We ran r²SCAN on a (110)-oriented Nb$_6$CP$_2$ surface (No. 12) (12.7 Å thick film) and found that its surface energy γ is 2.72 J/m².
When the (100) surface of ZrWSi (Pnma) (10.4 Å film) is calculated with LDA (remark: doubtful: it includes the strain energy of another functional's geometry), the surface energy γ is 3.35 J/m².
When a (010) slab of calcium iridium oxide (CaIrO$_4$) (No. 14) (7.7 Å thick film) is calculated with MACE-MPA-0 (machine-learned potential), the surface energy γ is 0.75 J/m².
When a (010) slab of cesium copper arsenide (CsCuAs) (No. 12) (6.2 Å thick film) is calculated with N12 (remark: doubtful: it includes the strain energy of another functional's geometry), the surface energy γ is 0.38 J/m².
We ran r²SCAN on a (010) slab of nickel silicide (NiSi) (No. 59) (9.8 Å thick film) and found that its surface energy γ is 1.79 J/m².
When the (110) surface of LiZrRhSn (F-43m) (4.5 Å film) is calculated with r2SCAN+rVV10 (remark: doubtful: it includes the strain energy of another functional's geometry), the surface energy γ is 1.70 J/m².
We ran optB88-vdW on a (100) slab of hafnium titanium nitride (Hf$_5$TiN$_5$) (No. 12) (9.4 Å thick film) (remark: doubtful: it includes the strain energy of another functional's geometry) and found that its surface energy γ is 3.14 J/m².
We ran MACE-MPA-0 (machine-learned potential) on a (110)-oriented LaTaN$_2$O surface (No. 26) (9.9 Å thick film) and found that its surface energy γ is 1.52 J/m².
We ran revTPSS on a (010) slab of scandium telluride (Sc$_2$Te$_3$) (No. 11) (10.1 Å thick film) (remark: doubtful: it includes the strain energy of another functional's geometry) and found that its surface energy γ is 0.60 J/m².
When the (0001) surface of Cu2Sn3 (P63/mmc) (12.6 Å film) is calculated with HSE06 (remark: doubtful: it includes the strain energy of another functional's geometry), the surface energy γ is 0.68 J/m².
When a (10$\bar{1}$0) slab of yttrium platinum aluminum silicide (Y$_3$PtAl$_3$Si$_2$) (No. 189) (11.8 Å thick film) is calculated with HSE12 (remark: doubtful: it includes the strain energy of another functional's geometry), the surface energy γ is 1.19 J/m².
When a (110)-oriented Nb$_3$CN$_2$ surface (No. 4) (8.8 Å thick film) is calculated with MACE-MPA-0 (machine-learned potential), the surface energy γ is 1.97 J/m².